Computed values

We ran DFT (r2SCAN) on ordered AlP0.25As0.75 [#25] (-1.6% (001) biaxial strain) and found that its electron effective mass is 0.31 electron masses.

We ran rev-vdW-DF2 on α-Hg2MoO4 [C2/c] and found that its electron effective mass is 0.56 electron masses.

When HgKAs3O6 [#146] is calculated with DFT (PBEsol) (remark: doubtful), the electron effective mass is 1.02 electron masses.

When Si2C3 [#119] (-1.2% uniaxial deformation along [001]) is calculated with LAK, the electron effective mass is 0.38 electron masses.

When B6N5P [R3] (-1.2% biaxial strain in the (0001) plane) is calculated with GLLB-SC, the electron effective mass is 0.42 electron masses.

We ran DFT (PBEsol) on Na5F3Cl2 [#166] (P = 3 GPa) and found that its electron effective mass is 0.51 electron masses.

We ran DFT (PBEsol) on Pb3Mg2S4Se [#44] (+3% (001) biaxial strain) and found that its electron effective mass is 0.22 electron masses.

We ran PBE+D3(BJ) on ZrHf3S6Se2 [#6] (+4.5% (001) biaxial strain) and found that its electron effective mass is 0.64 electron masses.

When NaCl-type rubidium hydride is calculated with DFT (r2SCAN) (remark: doubtful: the differences between the cells may be largely numerical noise or rounding), the electron effective mass is 0.48 electron masses.

When In2Sc4YN7 [#160] (-1% (11-20) biaxial strain) is calculated with DFT (PBEsol) (remark: doubtful), the electron effective mass is 0.47 electron masses.

When MgZnSnO4 [Imma] is calculated with DFT (LDA), the electron effective mass is 0.22 electron masses.

We ran PBE+D3(BJ) on Sb2SSe2 [#156] (P = 3 GPa) (remark: doubtful: the gap is so narrow that the bands may be inverted) and found that its electron effective mass is 0.22 electron masses.

When SnPtS4 [C2/m] (+3% biaxial strain in the (001) plane) is calculated with DFT (LDA), the electron effective mass is 0.42 electron masses.

When barium manganite [#160] (+1.5% (0001) biaxial strain) is calculated with DFT (r2SCAN) (remark: doubtful), the electron effective mass is 6.14 electron masses.

We ran PBE+D3 on ZnCdSi2O6 [Cm] (+1.5% biaxial strain in the (010) plane) and found that its electron effective mass is 0.29 electron masses.

We ran DFT (PBEsol) on ordered AlSb0.5As0.5 [#46] and found that its electron effective mass is 0.12 electron masses.